DFT results

crystal	case	method	remark	log10 of net reaction events per site per second at 150 °C, disregarding competing reactions	log10 of net reaction events per site per second at 250 °C, disregarding competing reactions	log10 of net reaction events per site per second at 350 °C, disregarding competing reactions
TiN(100) (clean surface)	reaction Mo(cht)(CO)3 → Mo(cht)(CO)2* + CO* (and then CO leaves to the gas; Mo(cht)(CO)3 = tricarbonyl(cycloheptatriene)molybdenum) at a full inhibitor layer of ethanol (bound by EtOH → C2H5O* + ½ H2; 6.7 per nm²), 1.78 nm² cell, gas at 10 Pa	transition-state theory on r2SCAN+rVV10	not checked against measurements; a higher saddle may lie on the way; from a constrained structure, not a true saddle; its electronic state is in doubt; with estimated vibrations	-24.8	-20.7	-17.9